Computed values

- amorphous Si3N4 surface with 4.3 NH2 nm⁻² and 4.3 NH nm⁻², inhibitor layer of 1-octanethiol (bound by OctSH + NH2* → C8H17S* + NH3), slab cell with a surface area of 1.16 nm²: HSE06-D3(BJ)//r2SCAN+rVV10 (remark: r2SCAN+rVV10 missed its lab check on layers' densities and losses; one patch of a glass that a learned potential made; the slab has a lower form; this layer may not form) number of molecules per unit area at saturation (until sites run out or further molecules gain over 0.6 eV less than the first) 3.4 molecules per nm²
- amorphous HfO2 film surface with an areal OH density of 6.7/nm², inhibitor layer of 2,2,6,6-tetramethyl-3,5-heptanedione (enol) (bound by Hthd + OH* → C11H19O2* + H2O), slab cell with a surface area of 1.19 nm²: rev-vdW-DF2//r2SCAN+rVV10 (remark: r2SCAN+rVV10 missed its lab check on layers' densities and losses; one patch of a glass that a learned potential made) number of molecules per unit area at saturation (until sites run out or further molecules gain over 1.1 eV less than the first) 1.7 molecules per nm²
- bare W(110) surface, inhibitor layer of (3-aminopropyl)triethoxysilane (bound by APTES → SiC7H18NO2* + C2H5O*), slab cell with a surface area of 1.48 nm²: optB88-vdW//r2SCAN+rVV10 (remark: r2SCAN+rVV10 missed its lab check on layers' densities and losses) number of molecules per unit area at saturation (until sites run out or further molecules gain over 2.2 eV less than the first) 1.3 molecules per nm²
- TiN(111) covered by a complete O layer continuing the N sublattice, with H on one third of the O atoms, inhibitor layer of bis(dimethylamino)dimethylsilane (bound by SiMe2(NMe2)2 + H* → SiC4H12N* + C2H7N), slab cell with a surface area of 1.62 nm²: RPBE//r2SCAN+rVV10 (remark: r2SCAN+rVV10 missed its lab check on layers' densities and losses; sensitive to the site; some protons have moved; this layer may not form) number of molecules per unit area at saturation (until sites run out or further molecules gain over 1.3 eV less than the first) 1.2 molecules per nm²
- amorphous SiO2 film surface with an areal OH density of 4.1/nm², inhibitor layer of isopropanol (bound by iPrOH → C3H7O* + H*, opening a bond of the surface), slab cell with a surface area of 1.45 nm²: r2SCAN+rVV10 (remark: this method missed its lab check on layers' densities and losses; one more molecule would fit; one patch of a glass that a learned potential made; sensitive to the site; the slab has a lower form; this layer may not form) number of molecules per unit area at saturation (until sites run out or further molecules gain over 0.7 eV less than the first) 1.4 molecules per nm²